Calculations on an O atom (bonded to 1 In, 1 Ga and 1 Zn; 2.93 Å from the defect) at interstitial H (charge -1; as H on metal; nearest metals Ga at 1.6 Å, Zn at 2.4 Å, Ga at 3.3 Å, Zn at 3.4 Å and Zn at 3.5 Å) in a-InGaZnO4 (low density, 4.75 g/cc) with DFT-r2SCAN (remark: such values missed their lab check; a learned potential made the glass; usually not the lowest form at this charge) yield a quadrupole coupling C_Q of ¹⁷O of 4.27 MHz and a field-gradient asymmetry η of 0.34.